Simulation summary

Task: estimate the HSE06 result for K2PbSnGeTe4 in Cm.
Answer: photon energy at which the absorption coefficient reaches 10 μm⁻¹ 1.621 eV, 589 nm reflectivity 38.49 %, refractive index at a wavelength of 589 nm 3.862, k at 589 nm 1.215, refractive index at a wavelength of 193 nm 1.086 and k at 193 nm 1.765